RPBE ΔSCF on r²SCAN+rVV10 geometries run on clean (0001) surface of cobalt, Cl atom (in Cl2Ti; bonded to Ti, and to Co of the surface; one of 2 alike) of the adsorbed product of the step TiCl3* → TiCl2* + Cl* (earlier: TiCl4 dissociates at its bond to Cl), adsorption density 1.19 nm⁻² (remark: its lab check passed, but had no case like this; the product may have lower forms) finished: Cl 2p3/2 BE (vs. EF, one-point calibration to experiment) = 198.53 eV
LDA on PBEsol geometries run on amorphous Co35Ti65, melt-quenched, begun with parallel moments (remark: a learned potential made the glass) finished: N(EF) = 1.2 states/(eV atom)
r²SCAN on r²SCAN+rVV10 geometries run on amorphous HfO2 with 6.7 OH per nm², N atom (bonded to 2 C and Mo; accepting an H bond from O) of intact adsorbed Mo(NMe2)4, coverage 0.84 per nm² (remark: one small patch, and a learned potential made the glass; a lower magnetic state wasn't used; at best metastable, as a reacted form is lower) finished: Bader effective charge of nitrogen in the ground state = -1.21 e, net Bader charge of the core-ionized nitrogen atom, core-hole charge included = -1.17 e, number of electrons gained by the adsorbate on core-hole formation from Bader analysis, which overestimates the charge transfer = 0.17
harmonic transition-state theory on rev-vdW-DF2 run on MoO2(acac)2* → MoO(acac)2* + O* step on the (110) facet of Mo with a preadsorbed H layer of 4.6 per nm², 1.75 nm² cell, acac: acetylacetonate (remark: this method missed its lab check on clean surfaces' barriers; an adsorbed state may be short-lived; may be too fast, as any rise to the separated fragments isn't counted) finished: log10 of the forward rate coefficient in s⁻¹ at 200 °C = 10.4, log10 of the forward rate coefficient in s⁻¹ at 300 °C = 10.8, log10 of the forward rate coefficient in s⁻¹ at 400 °C = 11.2
finite-field PBEsol run on OH-terminated amorphous SiO2 (4.1 OH nm⁻²), those unreacted O-H bonds that were held in place (4 per cell) around the step O-H* + Si(nPr)Cl3 → O-Si(nPr)Cl2* + HCl, cell area 1.5 nm² (remark: not checked against measurements; one small patch, and a learned potential made the glass; each bond is taken as a local mode) finished: summed IR stretch intensity (before the step, E ⊥ surface) = 33 km/mol
transition-state theory on HSE06-D3(BJ)//r²SCAN+rVV10 with a CCSD(T) cluster correction run on β-Si3N4(0001) with surface group densities of 6.0 nm⁻² for OH and 6.0 nm⁻² for NH, etch step (*N)2(*NH)Si(OH) + H2O(g) → (*N)(*NH)Si(OH)2 + *NH (H2O breaking the Si-N back bond (to *N), with a neighbouring group of the surface as the proton's relay), 1.50 nm² surface cell (remark: r2SCAN+rVV10 missed its lab check on barriers; the saddle may be that of another motion; the surface is metastable, as it has a lower form) finished: log10 of the reaction rate per free site in s⁻¹ from the gas phase at 1 Torr and 25 °C = -25.8, log10 of the reaction rate per free site in s⁻¹ from the gas phase at 1 Torr and 250 °C = -14.1, log10 of the reaction rate per free site in s⁻¹ from the gas phase at 1 Torr and 600 °C = -7.7, log10 k (k in s⁻¹, reaction from the adsorbed state, 25 °C) = -23.4, log10 k (k in s⁻¹, reaction from the adsorbed state, 250 °C) = -8.2, log10 k (k in s⁻¹, reaction from the adsorbed state, 600 °C) = -0.1
binary-encounter-Bethe (BEB) theory on G0W0 levels//ωB97X-D3(BJ) run on gaseous In(Me-amd), name: (N,N'-dimethylacetamidinato)indium (remark: not checked against measurements) finished: total electron-impact ionization cross section at 8 eV = 0.146 Å², total electron-impact ionization cross section at 10 eV = 1.07 Å², total electron-impact ionization cross section at 12 eV = 2.19 Å², total electron-impact ionization cross section at 15 eV = 4.32 Å², total electron-impact ionization cross section at 20 eV = 8.65 Å², total electron-impact ionization cross section at 30 eV = 14.8 Å²
HSE06 hybrid DFT run on interstitial H close to the interface of Al2O3 on the In-terminated (001) surface of InP, 1.7 Å into the InP from interface 2, the lower cation-terminated (001) face of InP against Al2O3, bonded to 1 P at charge +1, bonded to 1 P at charge -1, Fermi level at the VBM of InP, against H2 molecules (remark: one site in one model; not checked against measurements) finished: formation energy (q = +1) = -0.65 eV, formation energy (q = 0) = 0.87 eV
optB88-vdW//rev-vdW-DF2 run on the reaction MoO2Br2* + SiCl3* → MoO2Br* + SiBrCl3* on Si-terminated Mo5Si3(110) (remark: this method puts whole depositions too far uphill) finished: ΔEr (each adsorbed species calculated separately) = 0.91 eV
collision-limit rate theory on r²SCAN-D4//ωB97X-D3(BJ) run on gas-phase ligand exchange between Zr(CH3)3Cl and Al(CH3)3 to form Zr(CH3)4 and Al(CH3)2Cl (remark: not checked against measurements; no saddle was found, and the real rate may be far lower) finished: log10 of the upper-bound bimolecular rate constant in cm³/(molecule·s) at 100 °C (high-pressure limit) = -14.9, log10 of the upper-bound bimolecular rate constant in cm³/(molecule·s) at 200 °C (high-pressure limit) = -13.6, log10 of the upper-bound bimolecular rate constant in cm³/(molecule·s) at 300 °C (high-pressure limit) = -12.7, log10 of the upper-bound bimolecular rate constant in cm³/(molecule·s) at 400 °C (high-pressure limit) = -12.0
r²SCAN + transition-state theory run on a-In-W-O (In:W = 5:1) containing an H_i defect, avg. over sites (remark: a learned potential made the glass; not checked against measurements; in r2SCAN it would probably ionise first at some sites) finished: order of magnitude (log10) of the per-second rate of the lowest-barrier hop from H on metal to hydroxyl at 100 °C, charge -1 = 0.6, order of magnitude (log10) of the per-second rate of the lowest-barrier hop from H on metal to hydroxyl at 250 °C, charge -1 = 4.1, order of magnitude (log10) of the per-second rate of the lowest-barrier hop from H on metal to hydroxyl at 400 °C, charge -1 = 6.1
r2SCAN meta-GGA run on amorphous In-Ga-Zn oxide (In:Ga:Zn = 1:1:4), O atom (bonded to 1 In, 1 Ga and 2 Zn; to 1 Ga and 2 Zn without the defect; 3.33 Å from the defect) at interstitial H (charge -1; as a hydroxyl; nearest metals Zn at 2.4 Å, Ga at 2.6 Å, Zn at 2.6 Å, Ga at 2.7 Å and Zn at 2.8 Å) (remark: such values missed their lab check; a learned potential made the glass; the structure isn't a minimum in HSE06; it may ionize in a larger cell; metals trap two of the electrons, and in HSE06 such forms are almost never as stable as charge +1; includes a lasting rearrangement of the glass) finished: ¹⁷O NMR quadrupolar coupling parameter C_Q = -2.82 MHz, η (EFG) = 0.50
r2SCAN meta-GGA run on initially bare TiN(100), after adding 8.4 Cl per nm², one impact of a neutral 25 eV Ar atom, normal incidence, impact parameter 1.36 Å to Cl (2.2 Å above the top) and 1.01 Å to N (0.3 Å below the top), slab at 0 K, at the instant of peak force on the projectile (remark: not checked against measurements; one trajectory, not a mean) finished: potential energy U, with U = 0 for the slab at rest and the projectile infinitely far away = 12.78 eV
r²SCAN+rVV10 run on shorted capacitor of monoclinic (P21/c) ZrO2 (001) between Ni(001) electrodes, film of 8 cation layers held to the polar phase's cell, 2-fold axis a along the polar phase's long axis, face-centred cubic Ni in-plane strained to the film, abrupt, single domain (remark: not checked against measurements) finished: out-of-plane zero-field polarization of the structure at the film center, relative to cubic fluorite = 0.0 μC/cm², electric displacement field (D) at the film midplane = 0.0 μC/cm², perpendicular strain ε⊥ at the centre of the film, measured from bulk with the same in-plane lattice = 0.3 %
HSE06-D3//r²SCAN+rVV10 run on adsorbed N2 on rutile SnO2(110) after fluorination to 4.7 terminal plus 4.7 bridging F per nm², coverage 0.78 × 10¹⁴ cm⁻², molecular state (remark: not checked against measurements; depends on the slab's thickness) finished: adsorption energy E_ads (negative = exothermic) = -0.17 eV
RPBE//rev-vdW-DF2 run on (CH3)2NNH2 adsorbed on Ru(0001) with a precoverage of 4.9 C2H5 nm⁻², surface cell area 1.02 nm² (remark: the same calculation in rev-vdW-DF2 missed its lab check on clean surfaces; the layer has a lower arrangement that the search missed; the search may have missed a lower arrangement of the layer) finished: E_ads (negative if bound) = 0.49 eV, coverage-induced change in adsorption energy from the clean surface (positive if weaker) = 0.98 eV
r²SCAN on HSE06 geometries run on 4H-SiC (space group #186), S–Ti defect pair (S_C–Ti_Si), 4H polytype, charge +1, spin 1/2, on the quasi-cubic site of C and the quasi-cubic site of Si, about Cs symmetry, nucleus: Ti with 4 C at 1.97 to 2.40 Å, 1 S at 2.39 Å and 1 Si at 2.64 Å, part of the defect and with the most spin (remark: not checked against measurements; not fully relaxed) finished: e²qQ/h of ⁴⁷Ti = 38.9 MHz
RPBE at r²SCAN's lattice run on rock-salt MgO, B–vacancy defect pair (B_Mg–V_O), charge +2, Cs symmetry, local vibrational mode: the highest of 4 (remark: its lab check passed, but had no case like this) finished: harmonic vibrational wavenumber = 1130 cm-1
DD-RSH-CAM run on ordered Hf0.5Zr0.5O2 (space group #2), Ti at an interstitial site (Ti_i), ordered phase of the alloy finished: nearest-neighbour Ti–O distance, charge state -2 = 2.04 Å
TASK on r²SCAN geometries run on heavily Ga-doped Si3Ge (P-4m2) with 0.694% substitution on the Si sublattice (2.5×10²⁰ cm⁻³), ordered alloy, periodic neutral dopants, site beside 2 Si and 2 Ge, undoped r2SCAN lattice, site symmetry mm2, no SOC (remark: not checked against measurements; another form is close in energy, and other methods may prefer it) finished: VBM shift upon doping, with host-core alignment = 0.065 eV, spectral weight retained by the valence band edge = 93 %, atom-projected weight of Ga at the valence band edge EV = 2.4 %, host-core-aligned shift of the conduction band minimum (CBM) with doping = 0.021 eV, retained spectral weight at the conduction band minimum (CBM) = 99 %, fraction of the conduction band edge state on gallium = 0.3 %
HISS run on interstitial H near the interface of SiO2 on relaxed Si0.25Ge0.75(001), 8.7 Å into the Si0.25Ge0.75 from interface 1, bonded to 1 Ge + 1 Si at charge +1, bonded to 1 Si at charge -1, Fermi level at the VBM of Si0.25Ge0.75, against H2 molecules (remark: one site in one model; its depth differs with its charge; not checked against measurements) finished: formation energy (q = +1) = 1.01 eV, formation energy (q = -1) = 2.30 eV
r2SCAN meta-GGA run on an extra Be atom in fluorosilicate glass (SiOF) with 7% F, charge +2, mean over cells' lowest sites (remark: the glass is a bond-switching model) finished: Bader charge on the Be atom = 1.78 e, M_tot = 0.0 μB
r2SCAN meta-GGA run on amorphous InZnO_x (In/Zn = 2/1), O atom (bonded to 2 In and 1 Zn; to 2 In and 2 Zn without the defect; 3.45 Å from the defect) at an O vacancy (charge +2; the missing O was bonded to 3 In; nearest metals In at 2.1 Å, In at 2.5 Å, In at 2.8 Å, Zn at 3.0 Å and Zn at 3.3 Å) (remark: not checked against measurements; a learned potential made the glass; includes a lasting rearrangement of the glass; without the cell's charged background, about 0.2 eV higher per unit of positive charge; with the core hole its sign may differ) finished: initial-state oxygen 1s core-electron binding energy minus its mean value in the film without defects = 0.15 eV, initial-state chemical shift of the O 1s XPS binding energy from the same atom's defect-free value = 0.07 eV
harmonic transition-state theory on optB88-vdW//rev-vdW-DF2 run on the reaction Ni(dmap)* → Ni* + dmap* on Ni/Si-terminated NiSi(010) (axes b < a < c), dmap: 1-dimethylamino-2-propoxide (remark: the same calculation in rev-vdW-DF2 missed its lab check on barriers) finished: log10 of the forward rate coefficient in s⁻¹ at 200 °C = 6.0, log10 of the forward rate coefficient in s⁻¹ at 300 °C = 7.2, log10 of the forward rate coefficient in s⁻¹ at 400 °C = 8.0, log10 of the reverse rate constant in s⁻¹ at 300 °C, per site at unit coverages = 9.7
r2SCAN meta-GGA run on alpha-Ga2O3 (space group R-3c), Mg on Ga's site, charge +1 finished: on-site spring constant k_min of magnesium in the most compliant direction = 9.9 eV/Å², on-site force constant of Mg along the intermediate principal axis = 13.2 eV/Å², largest eigenvalue of the on-site force-constant matrix of Mg = 23.2 eV/Å²
HSE06 hybrid DFT run on diffusion of the B interstitial or interstitialcy along the Σ3 (112)[1-10] symmetric tilt grain boundary in diamond-cubic Si, charge 0 (remark: not checked against measurements; a filled level lies in the conduction band, so the defect's own charge may not be the cell's) finished: migration barrier along the easiest direction, referenced to bulk = 0.82 eV, migration barrier in the easiest direction minus the bulk's, plus the segregation energy = -0.51 eV
r²SCAN+rVV10//rev-vdW-DF2 run on surface reaction WCl6* + Si* ⟶ WCl5* + SiCl* over Si-terminated tetragonal WSi2(112) with 14.5 nm⁻² of preadsorbed Si, surface cell area 1.24 nm² (remark: the same calculation in rev-vdW-DF2 missed its lab check on clean surfaces' barriers; the layer rearranges into a lower form than its reference; an adsorbed state may be short-lived; the surface itself rearranges; the search may have missed a lower arrangement of the layer) finished: activation energy relative to the separately adsorbed reactants = 1.09 eV
HSE06 ΔSCF run on amorphous HfO2 on amorphous In3GaZn2O8, Hf atom (bonded to 7 O at 2.03 to 2.22 Å; 2.1 Å from the defect's centre; 6.1 Å into the amorphous HfO2 from the other interface) at an O vacancy (charge +2; 4.4 Å into the amorphous HfO2 from the interface) in a stack (remark: atoms' shifts narrowly missed their lab check; one small model of the interface; includes a wider rearrangement of the stack; atoms move off their sites; the defect has rebonded away from its first site; the frozen core made Hf's shifts 21% too large in test molecules) finished: Hf 4f core-level shift relative to the same atom in the defect-free structure = 0.40 eV
HISS run on V_O defect in amorphous In-Ga-Sn oxide, In/Ga/Sn = 4/1/1, EF = E_CBM, μ = ½E(O2) (remark: a learned potential made the glass; not checked against measurements) finished: σ(E_f) over sites, q = +2 = 0.81 eV
r²SCAN+rVV10 run on O3 adsorbed on bare NiO(100), coverage 0.73 per nm², intact (remark: not checked against measurements; the gap nearly closes, so it's sensitive to the cell and method; no Hubbard U) finished: adsorption energy E_ads (negative = exothermic) = -1.98 eV
HSE06 on r²SCAN geometries run on amorphous GaZnO_x (Ga/Zn = 1/2), O atom (bonded to 2 Ga and 2 Zn; 2.65 Å from the defect) at an O vacancy (charge +2; the missing O was bonded to 1 Ga and 3 Zn; nearest metals Zn at 2.3 Å, Zn at 2.4 Å, Zn at 2.7 Å, Ga at 3.0 Å and Ga at 3.5 Å) (remark: such values missed their lab check; a learned potential made the glass) finished: ¹⁷O NMR quadrupolar coupling parameter C_Q = -2.52 MHz
PBEsol ΔSCF on r²SCAN+rVV10 geometries run on bare RuAl(110), C atom (bonded to H and 2 C, and to Ru of the surface; one of 2 alike) of intact adsorbed RuCp2, coverage 1.00 per nm² (remark: its lab check passed, but had no case like this; partly dissociated, with a bond stretched by over 18%; at best metastable, as a reacted form is lower) finished: C 1s BE (vs. EF, one-point calibration to experiment) = 284.05 eV